{"compound": "initially bare monoclinic HfO2(-111), then modified (O replaced by 2 F: 10.7 per nm²)", "system": "recoil ejection of HfF2 from the surface, kick along the outward normal to the group HfF2 as a whole, which has 4 Hf-F bonds to the surface and whose Hf lies 1.63 Å below the highest atom, 1.31 nm² cell at 0 K", "method": "r2SCAN+rVV10 on r2SCAN geometries", "remark": "not checked against measurements", "energy required to fully detach neutral HfF2 without re-optimisation of either fragment [eV]": 16.02}